Formula  Symmetry  Case  Method  Remark  Result
OH-terminated amorphous InGaZnO4 (6.9 OH nm⁻²)  -  C atom (in C2H6Si; bonded to 3 H and Si; C-Si 1.86 Å) of the adsorbed product of the step O-H* + O-SiMe2(NMe2)* → (O)2SiMe2* + HNMe2 (earlier: SiMe2(NMe2)2 binds at O-H and loses NMe2 as HNMe2), coverage 0.86 per nm²  r2SCAN ΔSCF on r2SCAN+rVV10 geometries  not checked against measurements; one small patch, and a learned potential made the glass; the surface is metastable, as it has a lower form; the product may have lower forms  ΔBE(C 1s) relative to C bonded to 3 H and 1 Si in Me2Si(NMe2)2(g) -0.80 eV; initial-state contribution to the C 1s core-level shift relative to C bonded to 3 H and Si in gas-phase SiMe2(NMe2)2 -0.13 eV; core-hole screening component of the C 1s XPS chemical shift (relative to C with 3 H and one Si as bonded neighbors in SiMe2(NMe2)2 vapor) -0.67 eV
α-SnO  P4/nmm, #129  Si at an interstitial site  r2SCAN+rVV10  -  nearest-neighbour Si–O distance, charge state +1 1.74 Å
BCl3 on F- and NH-terminated β-Si3N4(0001) (6.0 and 6.0 per nm², respectively)  -  coverage 0.67 per nm², intact  HSE06-D3//r2SCAN+rVV10  not checked against measurements  E_ads (negative for stable adsorption) -0.42 eV
amorphous Al2O3 surface with an OH density of 7.2 nm⁻²  -  reaction Mo(MeCp)(CO)2(NO) → Mo(MeCp)(CO)(NO)* + CO (Mo(MeCp)(CO)2(NO) = dicarbonyl(methylcyclopentadienyl)(nitrosyl)molybdenum) at a full inhibitor layer of (dimethylamino)trimethylsilane (bound by SiMe3(NMe2) + H* → SiC3H9* + C2H7N; 2.7 per nm²), 1.11 nm² cell  r2SCAN+rVV10  not checked against measurements; one patch of a glass that a learned potential made; the slab has a lower form  energy of the adsorbed products relative to the separated reactants 1.58 eV; reaction energy from the separated reactants to the separated products 1.25 eV
bare anatase TiO2(101)  -  etch step *OH + *OH → *O + H2O(g) (H2O forming from OH and a neighbouring OH; once the site has reacted with 2 HCl), 1.16 nm² cell  transition-state theory on rev-vdW-DF2//r2SCAN+rVV10  not checked against measurements; the initial surface may have a lower form; the products lie above the transition state  base-10 logarithm of the rate constant over the barrier, in s⁻¹, at 25 °C 1.3; base-10 logarithm of the rate constant over the barrier, in s⁻¹, at 250 °C 6.0; base-10 logarithm of the rate constant over the barrier, in s⁻¹, at 600 °C 8.5
a free-standing (010) film of 6 cation layers cut from polar orthorhombic (Pca21) ZrO2  -  polar axis c, at +1.5% biaxial strain, bare  PBEsol on r2SCAN+rVV10 geometries  not checked against measurements  excess energy of the equally strained parent bulk over the zero-strain bulk monoclinic polymorph (P21/c) 75.6 meV per cation
dissociation of rearranged CoOBr⁺ into CoO and Br⁺ in the gas phase  -  -  ωB97M-V//ωB97X-D3(BJ)  not checked against measurements; unsure, as CCSD(T) disagrees  dissociation energy D_0 5.05 eV
bare (110)-oriented tungsten surface  -  C atom (in C6H18N3Ti; bonded to 3 H and N; one of 6 alike) of the adsorbed product of the step Ti(NMe2)4 → Ti(NMe2)3* + NMe2*, coverage 0.88 per nm²  PBEsol ΔSCF on r2SCAN+rVV10 geometries  its lab check passed, but had no case like this; the product may have lower forms  Fermi-referenced C 1s XPS binding energy calibrated to a single measured peak 285.21 eV
wurtzite GaN co-doped with Ca (8.33% of cation sites) and Hf (8.33% of cation sites)  -  (0001) film at +2% biaxial strain, one quasi-random Ga40Ca4Hf4N48 cell, single domain  PBEsol  not checked against measurements  elastic modulus C11 259 GPa; elastic modulus C12 105 GPa; elastic modulus C13 96 GPa; elastic modulus C33 249 GPa; elastic modulus C44 81 GPa
SiI3CH3 adsorbed on C49 TiSi2(021) with Si termination (a < c < b setting)  -  -  RPBE//rev-vdW-DF2  the same calculation in rev-vdW-DF2 missed its lab check  adsorption energy (negative values indicate binding) 0.37 eV; formation energy ΔE_f with respect to gaseous CH4, SiH4, HI and H2 -1.21 eV
bare Mo(110)  -  reaction Ru(tmm)(CO)3 → C7H5O3Ru* + H* (by C-H scission; Ru(tmm)(CO)3 = tricarbonyl(trimethylenemethane)ruthenium) at a full inhibitor layer of butylphosphonic acid (bound by BuPO3H2 → PC4H10O3* + ½ H2; 5.9 per nm²), 1.54 nm² cell, gas at 10 Pa  transition-state theory on rev-vdW-DF2//r2SCAN+rVV10  not checked against measurements; from a constrained structure, not a true saddle; with estimated vibrations  log10 of the first-order rate constant for reaction of the adsorbed species, in s⁻¹, at 250 °C -86.3
borophosphosilicate glass with three B and two P to 14 Si (modelled as Si28B6P4O75)  -  reaction P=O + NH3 → P(NH2)-OH of one molecule with one P=O bond, at one 1.45 Å bond picked for a low transition state, with the attacked P bonded to O at 1.45, O at 1.56, O at 1.57 and O at 1.58 Å, and the double bond's O to P at 1.45 Å, the 2nd of 2 such, with the molecule beside it, before it reacts  r2SCAN+rVV10  the glass is a bond-switching model  net charge on the attacked P by Bader partitioning 3.77 e; Bader charge of the double-bond O -1.46 e; AIM charge on the nitrogen atom from the reactant molecule -1.20 e; Bader charge of the transferred hydrogen 0.42 e